Computed values

formula; symmetry; system; method; result; observed
orthorhombic Sc4P2SbAsO16; Immm, orthorhombic; -; CAM-B3LYP; "strong-absorption edge at α = 10 × 10⁴ cm⁻¹ 8.787 eV; reflectivity at 589 nm 7.976 %; n at 589 nm 1.787; imaginary part of the refractive index at 589 nm 0.000; n at 193 nm 1.964; imaginary part of the refractive index at 193 nm 0.003"; -
SnGeIn2O5; P3m1; -; rev-vdW-DF2; "strong-absorption edge at α = 10 × 10⁴ cm⁻¹ 1.160 eV; reflectivity at 589 nm 30.18 %; n at 589 nm 3.200; imaginary part of the refractive index at 589 nm 0.832; n at 193 nm 1.528; imaginary part of the refractive index at 193 nm 1.383"; -
hexagonal LiO; P63/mmc, hexagonal; [1-100] axis strained uniaxially by -0.75%; DFT (r2SCAN); "strong-absorption edge at α = 10 × 10⁴ cm⁻¹ 4.876 eV; reflectivity at 589 nm 7.903 %; n at 589 nm 1.782; imaginary part of the refractive index at 589 nm 0.000; n at 193 nm 1.514; imaginary part of the refractive index at 193 nm 0.177"; -
monoclinic AgAuBr4; C2/m, monoclinic; -; r²SCAN+D3(BJ); "strong-absorption edge at α = 10 × 10⁴ cm⁻¹ 0.776 eV; reflectivity at 589 nm 26.10 %; n at 589 nm 2.401; imaginary part of the refractive index at 589 nm 1.195; n at 193 nm 2.561; imaginary part of the refractive index at 193 nm 0.998"; -
orthorhombic BNH5Br; Cmc21, orthorhombic; lattice parameters set to BNH5Cl values; rev-vdW-DF2; "strong-absorption edge at α = 10 × 10⁴ cm⁻¹ 5.807 eV; reflectivity at 589 nm 8.958 %; n at 589 nm 1.854; imaginary part of the refractive index at 589 nm 0.000; n at 193 nm 2.365; imaginary part of the refractive index at 193 nm 0.323"; -
rhombohedral TlRbSn2O3; R-3m, rhombohedral; lattice parameters set to CsRbSn2O3 values; DFT (PBEsol); "strong-absorption edge at α = 10 × 10⁴ cm⁻¹ 1.617 eV; reflectivity at 589 nm 30.84 %; n at 589 nm 2.607; imaginary part of the refractive index at 589 nm 1.438; n at 193 nm 1.502; imaginary part of the refractive index at 193 nm 1.156"; -
trigonal BaZrV2O8; P-3m1, trigonal; -; DFT (r2SCAN); "strong-absorption edge at α = 10 × 10⁴ cm⁻¹ 3.909 eV; reflectivity at 589 nm 12.94 %; n at 589 nm 2.123; n at 193 nm 1.795"; -
monoclinic AuCl3; P21/c, monoclinic; (001) plane strained biaxially by +1.5%; evGW0@r²SCAN; "strong-absorption edge at α = 10 × 10⁴ cm⁻¹ 3.927 eV; reflectivity at 589 nm 12.50 %; n at 589 nm 2.094; imaginary part of the refractive index at 589 nm 0.000; n at 193 nm 2.326; imaginary part of the refractive index at 193 nm 1.500"; -
tetragonal Y5AgSe8; I-4, tetragonal; shear strain of +3.38% between the [001] and [100] directions; N12; "strong-absorption edge at α = 10 × 10⁴ cm⁻¹ 2.046 eV; reflectivity at 589 nm 39.54 %; n at 589 nm 4.310; imaginary part of the refractive index at 589 nm 0.563; n at 193 nm 1.712; imaginary part of the refractive index at 193 nm 2.226"; -
CdB2O4; Cccm; -; SCAN; "strong-absorption edge at α = 10 × 10⁴ cm⁻¹ 5.540 eV; reflectivity at 589 nm 8.154 %; n at 589 nm 1.799; imaginary part of the refractive index at 589 nm 0.000; n at 193 nm 2.055; imaginary part of the refractive index at 193 nm 0.299"; -
monoclinic TiGeO4; C2/m, monoclinic; ordered C2/m structure with 75% unlike-atom pairs; DFT (PBEsol); "strong-absorption edge at α = 10 × 10⁴ cm⁻¹ 3.249 eV; reflectivity at 589 nm 18.35 %; n at 589 nm 2.498; imaginary part of the refractive index at 589 nm 0.000; n at 193 nm 2.507; imaginary part of the refractive index at 193 nm 1.132"; -
tetragonal SrSnO3; -; [110] axis strained uniaxially by -1.2%; hybrid DFT (HSE06); "strong-absorption edge at α = 10 × 10⁴ cm⁻¹ 5.293 eV; reflectivity at 589 nm 9.448 %; n at 589 nm 1.888; imaginary part of the refractive index at 589 nm 0.000; n at 193 nm 2.091; imaginary part of the refractive index at 193 nm 0.236"; -
monoclinic Si3GeC6; Cm, monoclinic; [100] axis strained uniaxially by +1.2%; hybrid DFT (HSE06); "strong-absorption edge at α = 10 × 10⁴ cm⁻¹ 4.262 eV; reflectivity at 589 nm 22.00 %; n at 589 nm 2.766; imaginary part of the refractive index at 589 nm 0.020; n at 193 nm 3.682; imaginary part of the refractive index at 193 nm 1.106"; -
monoclinic Sr3WS6; C2/m, monoclinic; -; DFT (r2SCAN); "strong-absorption edge at α = 10 × 10⁴ cm⁻¹ 1.030 eV; reflectivity at 589 nm 31.63 %; n at 589 nm 1.898; imaginary part of the refractive index at 589 nm 1.645; n at 193 nm 2.408; imaginary part of the refractive index at 193 nm 1.585"; -
chalcopyrite CdGeP2; -; biaxially strained by +2.4% in the (110) plane, cell otherwise fixed; DD-r²SCANH; "strong-absorption edge at α = 10 × 10⁴ cm⁻¹ 2.221 eV; reflectivity at 589 nm 36.61 %; n at 589 nm 4.041; imaginary part of the refractive index at 589 nm 0.293; n at 193 nm 1.681; imaginary part of the refractive index at 193 nm 2.570"; unstrained CdGeP2 (chalcopyrite, I-42d): refractive index 3.15 (at 10600 nm)
rhombohedral TlIF6; R-3m, rhombohedral; lattice parameters set to CsIF6 values; hybrid DFT (HSE06); "strong-absorption edge at α = 10 × 10⁴ cm⁻¹ 4.968 eV; reflectivity at 589 nm 6.522 %; n at 589 nm 1.686; imaginary part of the refractive index at 589 nm 0.000; n at 193 nm 1.380; imaginary part of the refractive index at 193 nm 0.062"; -